| crystal | space group | method | remark | maximum zone-center phonon frequency (no LO-TO splitting) [cm-1] |
|---|---|---|---|---|
| LiCuO<sub>2</sub> | #92 | r²SCAN+rVV10 | without LO-TO splitting | 656 |
| CsNaTiSe<sub>3</sub> | #63 | r²SCAN+rVV10 | without LO-TO splitting | 378 |
| LiClO<sub>4</sub> | #62 | r2SCAN | without LO-TO splitting | 1202 |
| TeSeO<sub>4</sub> | #4 | r²SCAN+rVV10 | without LO-TO splitting | 924 |